{"compound": "amorphous SiO2 with 1.4 free OH per nm²", "system": "etch step (*O)3Si(OH) + HF(g) + H2O(g) → (*O)3SiF + H2O(g) + H2O(g) (HF replacing OH, with H2O as the proton's relay), at the Si that starts bonded to O at 1.62, O at 1.63, O at 1.65 and O at 1.66 Å, whose 1.62 Å bond breaks, 1.45 nm² cell", "method": "r2SCAN+rVV10", "remark": "one patch of a glass that a learned potential made; one site of one small amorphous model; the surface is metastable, as it has a lower form", "length of the new Si-F bond in the product [Å]": 1.58}
{"compound": "a-Si3N4 with 4.3 NH2/nm² and 4.3 NH/nm²", "system": "etch step (*N)2SiF2 + HF(g) → (*N)SiF3 + *NH (HF breaking the Si-N back bond, with a neighbouring group of the surface as the proton's relay; once the site has reacted with 1 HF), Si site with initial bond lengths Si-F 1.59, 1.61 Å and Si-N 1.73, 1.75 Å, breaking the 1.73 Å bond, 1.16 nm² cell", "method": "r2SCAN+rVV10", "remark": "its edge-sharing tetrahedra may be unusually reactive; one patch of a glass that a learned potential made; one site of one small amorphous model; the surface is metastable, as it has a lower form", "length of the new Si-F bond in the product [Å]": 1.58, "length of the new N-H bond in the product (shorter of two) [Å]": 1.01, "length of the new N-H bond in the product (longer of two) [Å]": 1.02}
{"compound": "2×1-reconstructed Si0.5Ge0.5(100) surface, one F per dimer atom", "system": "etch step (*GeF)(*Si)2SiF + F(g) → (*GeF)(*Si)SiF2 + *Si• (F• breaking the Si-Si back bond), site Si initially bonded to F (1.59 Å), Si (2.35 Å), Si (2.36 Å) and Ge (2.47 Å), 1.22 nm² cell", "method": "r2SCAN+rVV10", "remark": "its electronic state is in doubt; one random arrangement of the alloy", "length of the new Si-F bond in the product [Å]": 1.59}